{"compound": "zircon-type hafnium silicate", "system": "Ti_Hf-Al_Si pair, energetically preferred configuration in each charge state", "method": "DD-r2SCAN", "remark": "the supercell may bias an open shell's anisotropy; not checked against measurements", "slope of the formation energy with tensile biaxial strain in the (001) plane (charge 0) [meV/%]": 110, "slope of the formation energy with tensile strain under uniaxial stress along [100] (charge 0, minimum over orientations) [meV/%]": 13, "slope of the formation energy with tensile strain under uniaxial stress along [100] (charge 0, maximum over orientations) [meV/%]": 91}
{"compound": "C-type yttrium oxide", "system": "Va_O-Zr_Y pair, energetically preferred configuration in each charge state", "method": "r2SCAN", "remark": "the supercell may bias an open shell's anisotropy; not checked against measurements", "slope of the formation energy with tensile biaxial strain in the (001) plane (charge 0, minimum over orientations) [meV/%]": 17, "slope of the formation energy with tensile biaxial strain in the (001) plane (charge 0, maximum over orientations) [meV/%]": 34, "slope of the formation energy with tensile strain under uniaxial stress along [110] (charge 0, minimum over orientations) [meV/%]": -7, "slope of the formation energy with tensile strain under uniaxial stress along [110] (charge 0, maximum over orientations) [meV/%]": 35}
{"compound": "monoclinic hafnium oxide", "space_group": "P21/c", "system": "N_O-Ba_Hf pair, energetically preferred configuration in each charge state", "method": "HSE06", "remark": "the supercell may bias an open shell's anisotropy; not checked against measurements", "slope of the formation energy with tensile biaxial strain in the (001) plane (charge +2, Fermi level at the valence band top) [meV/%]": -304, "slope of the formation energy with tensile strain under uniaxial stress along [100] (charge +2, Fermi level at the valence band top) [meV/%]": -63}
{"compound": "monoclinic zirconia", "system": "Nb_Zr-La_Zr pair, energetically preferred configuration in each charge state", "method": "r2SCAN", "remark": "the pair may not be bound; the supercell may bias an open shell's anisotropy; not checked against measurements", "slope of the formation energy with tensile biaxial strain in the (001) plane (charge -2, Fermi level at the valence band top) [meV/%]": -303, "slope of the formation energy with tensile strain under uniaxial stress along [100] (charge -2, Fermi level at the valence band top) [meV/%]": -156}